ZrSi (space group Cmcm, #63), paired Zr and Si vacancies / RPBE (remark: not checked against measurements) / complex binding energy (positive = bound) for Si vacancy and Zr vacancy: 0.60 eV
Nb_W with adjacent adsorbed H in monolayer 2H-WS₂ without substrate / r2SCAN+rVV10 (remark: the same atoms are lower as another defect; not checked against measurements) / complex binding energy (positive = bound) for neutral defects: 1.62 eV
N on Se's site beside N on Se's site in the same plane in free-standing monolayer 2H-WSe2 / rev-vdW-DF2 (remark: not checked against measurements) / complex binding energy (positive = bound) for neutral defects: 0.29 eV
vacancy of S beside a vacancy of S in the same plane in free-standing monolayer MoSSe (Janus 2H) / r2SCAN+rVV10 (remark: the same atoms are lower as another defect; not checked against measurements) / complex binding energy (positive = bound) for neutral defects: 0.05 eV
Ta on Zr's site beside an adatom of H in free-standing monolayer 1T-ZrS2 / r2SCAN+rVV10 (remark: not checked against measurements) / complex binding energy (positive = bound) for neutral defects: 0.17 eV
Nb on Mo's site beside an adatom of H in free-standing monolayer 2H-MoS2 / rev-vdW-DF2 (remark: the same atoms are lower as another defect; not checked against measurements) / complex binding energy (positive = bound) for neutral defects: 1.51 eV
C on B's site beside P on N's site in free-standing monolayer h-BN / rev-vdW-DF2 (remark: depends on the cell's size; not checked against measurements) / complex binding energy (positive = bound) for neutral defects: 1.02 eV
YAl₃ (space group P6₃/mmc, #194), Y_Al–V_Al defect complex / RPBE (remark: not checked against measurements) / complex binding energy (positive = bound) for Al vacancy and Y on Al's site: 0.97 eV
CoSi (space group P2₁3, #198), Si_Co–V_Co defect complex / DFT (PBEsol) (remark: not checked against measurements) / complex binding energy (positive = bound) for Co vacancy and Si on Co's site: 0.07 eV
AlPd (space group P2₁3, #198), Al_Pd–V_Pd defect complex / r2SCAN meta-GGA (remark: not checked against measurements) / complex binding energy (positive = bound) for Pd vacancy and Al on Pd's site: 0.09 eV
Al2Y (space group Fd-3m), Y on Al's site paired with one Al vacancy / DFT (PBEsol) (remark: not checked against measurements) / complex binding energy (positive = bound) for Al vacancy and Y on Al's site: 0.52 eV
W₅Si₃ (space group I4/mcm, #140), W_Si–V_Si defect complex / r2SCAN meta-GGA (remark: not checked against measurements) / complex binding energy (positive = bound) for Si vacancy and W on Si's site: 0.00 eV
AlRu (space group Pm3̄m, #221), Ru_Al–V_Al defect complex / DFT (PBEsol) (remark: not checked against measurements; its lowest form is Ru vacancy plus 2 × Ru on Al's site; uses lower magnetic states in which it wasn't relaxed) / complex binding energy (positive = bound) for Ru vacancy and 2 × Ru on Al's site: 0.93 eV
a vacancy of Se beside a vacancy of Se in the same plane in free-standing monolayer GeSe (puckered) / r2SCAN+rVV10 (remark: the same atoms are lower as another defect; not checked against measurements) / complex binding energy (positive = bound) for neutral defects: 0.54 eV
Al₃Os₂ (space group I4/mmm, #139), Al_Os–V_Os defect complex / RPBE (remark: not checked against measurements; uses lower magnetic states in which it wasn't relaxed) / complex binding energy (positive = bound) for Os vacancy and Al on Os's site: 0.29 eV
NiSi₂ (space group Fm3̄m, #225), paired Ni and Si vacancies / r2SCAN meta-GGA (remark: not checked against measurements; which defect holds an off-stoichiometry is unsure) / complex binding energy (positive = bound) for 2 × Si vacancy and Si on Ni's site: 0.77 eV